Calculated properties

Within r²SCAN+rVV10, the band of the Si-H stretch of SiH bonded to three C (2 modes per cell) at the reacting site before the step H* + H* → H2(g) (at two neighbouring atoms of a step's edge (Si-H and Si-H); with very narrow terraces) on H-covered 4H-SiC(000-1) with bilayer steps (2.6 nm² cell) (remark: not checked against measurements) is found to have an infrared intensity per cell for polarization perpendicular to the surface of 12 km/mol.
Within rev-vdW-DF2, the band of the bend of CH bonded to two C (the 5th highest in wavenumber of 8 such; 2 modes per cell) at the reacting site after the step aniline → NHPh* + H* (aniline dissociates at a bond to H) on bare Cu(111) (0.9 nm² cell) (remark: not checked against measurements; the product may have lower forms) is found to have an infrared intensity per cell for polarization perpendicular to the surface of 0.2 km/mol.
The band of the Si-H stretch of SiH bonded to three Si (one mode per cell) at the reacting site after the step GeH4(g) → GeH3* + H* (at the two atoms of one dimer (bare Si and bare Si)) on clean Si(001)-2×1 (2.4 nm² cell) was studied in DFT-PBEsol (remark: not checked against measurements; the product may have lower forms; rough, from few k-points), where its per-cell infrared absorption intensity summed over x and y in the surface plane equals 2.0 km/mol.
The band of the bend of NH bonded to two Si (mixed with the torsion of NH2 bonded to Si; the 4th highest in wavenumber of 4 such; one mode per cell) at the reacting site before the step N-HfCl3* + NH3 → N-HfCl2(NH2)* + HCl (earlier: HfCl4 binds at N-H and loses Cl as HCl) on β-Si3N4(0001) with 6.0 NH2 and 6.0 NH per nm² (1.5 nm² cell) was studied in DFT-PBEsol (remark: not checked against measurements), where its infrared intensity per cell for polarization perpendicular to the surface equals 0.0 km/mol.